First-principles data

## bimolecular gas-phase exchange CoCl2 + AlI3 → CoClI + AlClI2
CCSD(T)//ωB97X-D3(BJ) results
remark: not checked against measurements
heat of reaction ΔH at 298 K: -24.0 kJ/mol

## the gas-phase protolysis TiHI3 + H2 → TiH2I2 + HI
PBE0-D3(BJ)//ωB97X-D3(BJ) results
remark: the same calculation in ωB97M-V missed its lab check on transition metals' reaction enthalpies
heat of reaction ΔH at 298 K: 181.4 kJ/mol

## bimolecular gas-phase exchange SiHCl3 + In(CH3)3 → SiCl3CH3 + InH(CH3)2
CCSD(T)//ωB97X-D3(BJ) results
remark: not checked against measurements
heat of reaction ΔH at 298 K: -36.0 kJ/mol

## gas-phase oxygen transfer Pt(acac)2 + N2O → PtO(acac)2 + N2, acac: acetylacetonate
PBE0-D3(BJ)//ωB97X-D3(BJ) results
remark: the same calculation in ωB97M-V missed its lab check on transition metals' reaction enthalpies
heat of reaction ΔH at 298 K: 103.9 kJ/mol